First-principles data

With PBEsol, we obtain for a (001)-oriented surface of Ca2RuSi2 [C2/m] (8.8 Å film) a work function Φ of 3.06 eV. Calculations on a neutral Al vacancy in Y3FeAl3Sn2 [P-62m] (27-atom cell) with r2SCAN yield a DOS near EF (about ±0.4 eV) of 0.480 states/eV per atom. With PBEsol+DMFT, we obtain for a neutral V_Sc center in Sc3MnAl3Si2 [P31m] (27-atom cell) (remark: not the ground state) a long-time d-shell moment in the paramagnet (maximum over sites) of 2.864 μB and an instantaneous d-shell moment (maximum over sites) of 3.124 μB. Calculations on a (110)-oriented surface of B2NP [Pmc21] (5.0 Å film) with HSE06 yield a valence band maximum below the vacuum level of 5.91 eV. With OFR2, we obtain for Mo2IrPt5 [Amm2] a formation energy from the elements of -0.24 eV atom⁻¹. Calculations on GaAl5As4Sb2 [P2] with HSE06 yield a computed width of the largest electronic gap close to EF of 1.419 eV and a computed occupied-unoccupied gap of 1.419 eV. With r2SCAN-L, we obtain for YHfZn6 [P-6m2] an atomic volume of 16.9 Å3/atom. Calculations on a (010)-oriented surface of Ag5In2Sn2 [P-1] (5.1 Å film) with PET-OMAD-S (machine-learned potential) yield a surface energy of 0.63 J/m2. With r2SCAN, we obtain for CsRbHCl [R3m] a formation energy from the elements of -1.23 eV atom⁻¹. With HSE06, we obtain for CsCd4P3 [P4/mmm] a computed width of the largest electronic gap close to EF of 1.184 eV and a computed occupied-unoccupied gap of 1.184 eV. Calculations on a (110)-oriented surface of FePt4Pd [P4/mmm] (5.8 Å film) with r2SCAN yield a DOS near EF (about ±0.2 eV) of 1.086 states/eV per atom, a DOS spin polarization near EF of -18.02 % and a largest atomic spin magnetic moment of 3.548 μB. Calculations on a neutral V_S center (site 2 of 3) in Pt2S3 [R-3m] (30-atom cell, S-rich) with PET-MAD-S 1.6 (machine-learned potential) (remark: doubtful: it includes the strain energy of another functional's geometry) yield an energy of formation of 1.93 eV. With HSE06, we obtain for HfTi2NbN4 [P4mm] a DOS near EF (about ±0.4 eV) of 0.320 states/eV per atom. With r2SCAN, we obtain for a (001)-oriented surface of Nb8Pd [Fmmm] (6.9 Å film) a mean nearest-neighbour distance of 2.776 Å, a film thickness measured between the outermost atomic centers of 4.481 Å and a shortest interatomic distance d_min of 2.753 Å. With r2SCAN, we obtain for a (110)-oriented surface of RuRh3 [P4/mmm] (3.8 Å film) a mean nearest-neighbour distance of 2.520 Å, a film thickness measured between the outermost atomic centers of 1.817 Å and a shortest interatomic distance d_min of 2.423 Å. Calculations on a (10-10)-oriented surface of WCoGe [P-62m] (20.7 Å film) with r2SCAN+rVV10 yield a DOS near EF (about ±0.2 eV) of 0.461 states/eV per atom, a DOS spin polarization near EF of 1.28 % and a largest atomic spin magnetic moment of 1.718 μB. Calculations on a sheet of NbSe2Br2 [C2/m] (1 layer) with r2SCAN+D3(BJ)-ATM yield an energy of cleavage of 0.21 J/m2. With PBEsol, we obtain for a neutral Na_At center in Cs2NaLuAt6 [Fm-3m] (30-atom cell) a computed width of the largest electronic gap close to EF of 1.672 eV and a computed occupied-unoccupied gap of 0.266 eV. With BLYP, we obtain for a (110)-oriented surface of Y2CoZn [P4/mmm] (4.8 Å film) (remark: doubtful: it includes the strain energy of another functional's geometry) a surface energy of 0.91 J/m2. With PBEsol, we obtain for a neutral Ag vacancy (site 3 of 7) in AuAg14Bi [Amm2] (32-atom cell) a DOS near EF (about ±0.4 eV) of 0.302 states/eV per atom. Calculations on a N_Se center in ordered Ga1.5Al0.5Se0.5Te2.5 [Cm] (1 in 5) with HSE06 yield a computed width of the largest electronic gap close to EF of 1.366 eV and a computed occupied-unoccupied gap of 0.000 eV. With HSE06, we obtain for the (100) surface of Cs2SnCl3Br [I4mm] (13.7 Å film) a surface energy of 0.09 J/m2. Calculations on a neutral V_Ga center (next to 2 Ga and 10 Sc) in ordered Sc3.5Ga1.5N [Cmmm] (24-atom cell, from the pure elements) with OFR2 (remark: doubtful: it includes the strain energy of another functional's geometry) yield an energy of formation of 2.87 eV. Calculations on IrGe4 [Ccce] with r2SCAN yield a DOS near EF (about ±0.2 eV) of 0.288 states/eV per atom.